Calculated properties

Within PBE0-D3(BJ) on r2SCAN+rVV10 geometries, the reaction Si-O + HF → Si-F + H-O of one molecule with one Si-O bond in amorphous SiOₓ with x = 1.75 (modelled as Si40O70) (at one 1.65 Å bond picked for a low transition state, with the attacked Si bonded to 3 O and 1 Si, and the leaving O to 2 Si at an angle of 135° to the bond) (remark: the glass is a bond-switching model) is found to have a computed gap of the cell at Γ (before the molecule comes) of 6.54 eV, a computed gap of the cell at Γ (with the molecule beside it, before it reacts) of 6.55 eV, a computed gap of the cell at Γ (at the transition state) of 6.57 eV and a computed gap of the cell at Γ (in the product) of 6.61 eV.
Within PBE0-D3(BJ) on r2SCAN+rVV10 geometries, the reaction C=C + HF → C(F)-CH of one molecule with one C=C bond in C96H54 model of a-C:H at 36 at% H (at one 1.34 Å bond picked for a low transition state, with the attacked C bonded to 3 C, and the double bond's other C to 1 H and 2 C at angles of 116° and 128° to the bond) (remark: the glass is a bond-switching model) is found to have a computed gap of the cell at Γ (before the molecule comes) of 4.30 eV, a computed gap of the cell at Γ (with the molecule beside it, before it reacts) of 4.29 eV, a computed gap of the cell at Γ (at the transition state) of 2.73 eV and a computed gap of the cell at Γ (in the product) of 4.30 eV.
The reaction B-N + H2 → B-H + H-N of one molecule with one B-N bond in amorphous SiBCN (hydrogen content 8 at.%, cell composition Si28B24N54C8H10) (at one 1.44 Å bond picked for a low product, with the attacked B bonded to 2 N and 1 C, and the leaving N to 1 H and 2 B at angles of 104° and 114° to the bond) was studied in r2SCAN+rVV10 (remark: the glass is a bond-switching model; this glass's gap and easiest reactions may be those of defects; a higher saddle may lie on the way), where its computed gap of the cell at Γ (at the transition state) equals 2.68 eV.
Within PBE0-D3(BJ) on r2SCAN+rVV10 geometries, the reaction Si-N + H2O → Si-OH + H-N of one molecule with one Si-N bond in amorphous Si4O5N2 network (for one 1.75 Å bond between the attacked Si (bound to 2 O, 2 N) and the leaving N (bound to 3 Si, at 115° and 129° to the bond), selected for a low-energy transition state) (remark: a learned potential made the glass) is found to have a computed gap of the cell at Γ (before the molecule comes) of 6.73 eV and a computed gap of the cell at Γ (with the molecule beside it, before it reacts) of 6.54 eV.
Within r2SCAN+rVV10, the reaction Zr-O + H2O → Zr-OH + H-O of one molecule with one Zr-O bond in amorphous Zr2Al2O7 network (for one representative 2.06 Å Zr–O bond, attacked Zr coordinated by 8 O, leaving O by 3 Zr, at 111° and 121° to the breaking bond) (remark: a learned potential made the glass; the attacked bond doesn't fully break) is found to have a computed gap of the cell at Γ (in the product) of 3.90 eV.
The reaction Si-CH3 + HF → Si-F + CH4 of one molecule with one Si-CH3 bond in organosilicate glass (SiCOH) with CH3/Si = 1/3 (Si30C10O55H30 model) (one bond selected for low E_product, r = 1.83 Å, θ(Si–C–X) = 110°/111°/112°, nearest neighbors of attacked Si: 3 O and 1 C, of leaving C: 3 H and 1 Si) was studied in PBE0-D3(BJ) on r2SCAN+rVV10 geometries (remark: the glass is a bond-switching model), where its computed gap of the cell at Γ (before the molecule comes) equals 8.00 eV, its computed gap of the cell at Γ (with the molecule beside it, before it reacts) equals 7.91 eV, its computed gap of the cell at Γ (at the transition state) equals 7.88 eV and its computed gap of the cell at Γ (in the product) equals 8.10 eV.
Within r2SCAN+rVV10, the reaction Y-O + H2O → Y-OH + H-O of one molecule with one Y-O bond in amorphous Y2Si2O7 network (one typical site with d(Y–O) = 2.31 Å, CN(attacked Y) = 7 O, CN(leaving O) = 1 Si + 2 Y, angles at O = 87° and 127° to this bond) (remark: a learned potential made the glass; the attacked bond doesn't fully break) is found to have a computed gap of the cell at Γ (in the product) of 4.77 eV.
Within r2SCAN+rVV10, the reaction Si-O + HF → Si-F + H-O of one molecule with one Si-O bond in amorphous Hf2Si2O5N2 network (selected typical bond: 1.68 Å, target Si coordination: 2 O and 2 N, leaving O coordination: 1 Si and 2 Hf, angles to the bond at that O: 92°, 127°) (remark: a learned potential made the glass; the highest of 2 saddles; the attacked bond doesn't fully break; a higher saddle may lie on the way) is found to have a computed gap of the cell at Γ (at the transition state) of 3.27 eV.
The reaction Si-H + HBr → Si-Br + H2 of one molecule with one Si-H bond in hydrogenated amorphous silicon nitride (SiN:H) with 20% H (modelled as Si44N62H26) (at one 1.48 Å bond picked for a low transition state, with the attacked Si bonded to H at 1.48, N at 1.72, N at 1.73 and N at 1.75 Å, and the leaving H to 1 Si) was studied in PBE0-D3(BJ) on r2SCAN+rVV10 geometries (remark: the glass is a bond-switching model), where its computed gap of the cell at Γ (before the molecule comes) equals 5.20 eV, its computed gap of the cell at Γ (with the molecule beside it, before it reacts) equals 5.19 eV, its computed gap of the cell at Γ (at the transition state) equals 4.29 eV and its computed gap of the cell at Γ (in the product) equals 5.23 eV.
Within r2SCAN+rVV10, the reaction Si-O + HF → Si-F + H-O of one molecule with one Si-O bond in H-free amorphous silicon oxycarbide with 9 at.% C (Si42C10O64 model) (a single typical 1.6 Å bond between the attacked Si (bound to 3 O, 1 C) and the leaving O (bound to 2 Si, bond angle 131°)) (remark: the glass is a bond-switching model) is found to have a computed gap of the cell at Γ (before the molecule comes) of 5.06 eV and a computed gap of the cell at Γ (with the molecule beside it, before it reacts) of 5.04 eV.
The reaction Ge-O + H2 → Ge-H + H-O of one molecule with one Ge-O bond in amorphous GeO2 network (one typical bond, r = 1.76 Å, θ(Ge–O–Ge) = 126°, nearest neighbors of attacked Ge: 4 O, of leaving O: 2 Ge) was studied in PBE0-D3(BJ) on r2SCAN+rVV10 geometries (remark: a learned potential made the glass; reducing the cations instead may be far more favourable), where its computed gap of the cell at Γ (at the transition state) equals 4.92 eV and its computed gap of the cell at Γ (in the product) equals 5.73 eV.
The reaction Si-N + CH3OH → Si-OCH3 + H-N of one molecule with one Si-N bond in hydrogenated amorphous silicon carbonitride (SiCN:H) with 39% H (modelled as Si36N22C28H54) (at one 1.77 Å bond picked for a low transition state, with the attacked Si bonded to 2 N and 2 C, and the leaving N to 1 H and 2 Si at angles of 116° and 118° to the bond) was studied in PBE0-D3(BJ) on r2SCAN+rVV10 geometries (remark: the glass is a bond-switching model; the attacked bond doesn't fully break), where its computed gap of the cell at Γ (at the transition state) equals 5.55 eV and its computed gap of the cell at Γ (in the product) equals 5.51 eV.